{"formula": "Pr2MnGe2O8", "sg": "Imm2", "xc": "PBE+U", "volume [Å3/atom]": 13.5}